Calculated properties

ordered GaP₀.₇₅Sb₀.₂₅ (010) surface in Cm, 7.9 Å slab / vdW-DF3-opt1 / electron affinity: 4.22 eV
Sc2AsSb in R-3m, (11-20) surface, 3.9 Å film / hybrid DFT (HSE06) / electron affinity: 3.75 eV
B8 baria (112̄0) surface, 15.0 Å slab / r²SCAN+rVV10 / electron affinity: 0.73 eV [experimental value: BaO (Fm-3m): electron affinity 1.3 eV]
YFrO₂ (112̄0) surface in P6₃/mmc, 8.9 Å slab / BEEF-vdW / electron affinity: 1.80 eV
SrCuAs in P63/mmc, (11-20) surface, 4.2 Å film / DFT (r2SCAN) / electron affinity: 2.46 eV
WTi2VO8 in Cmmm, (100) surface, 9.8 Å film / r²SCAN+D3(BJ) (remark: not the ground state) / electron affinity: 5.00 eV
ordered Mg₀.₄Zn₀.₆Te (100) surface in I4̄m2, 8.8 Å slab / DFT (PBEsol) / electron affinity: 3.49 eV
ZnHgMg₂Te₄ (112̄0) surface in P3m1, 4.5 Å slab / DFT (r2SCAN) / electron affinity: 3.18 eV
RhPCl₂ in P3m1, 2D sheet, 3-layer stack / r²SCAN+D3(BJ) (remark: doubtful) / electron affinity: 6.87 eV
AlGaSe₃, 2D sheet / HISS / electron affinity: 3.78 eV
ZnSiO₃ (zinc metasilicate) in Pnc2, (010) face, 7.2 Å slab / DFT (r2SCAN) / electron affinity: 3.50 eV
AcSCl (110) surface in F4̄3m, 7.4 Å slab / r²SCAN+rVV10 / electron affinity: 1.48 eV
PtSn₂Se₆ in R3̄, 2D sheet, 1 layer thick / vdW-DF3-opt2 / electron affinity: 4.92 eV
MoWS₂Se₂ in C2/m, 2D sheet, 3-layer stack / r²SCAN+D3(BJ) (remark: doubtful) / electron affinity: 3.72 eV
ordered InP₀.₄As₀.₆ (100) surface in I4̄m2, 4.2 Å slab / hybrid DFT (HSE06) / electron affinity: 3.30 eV
NaBC (112̄0) surface in P6₃/mmc, 8.4 Å slab / DFT (LDA) / electron affinity: 2.16 eV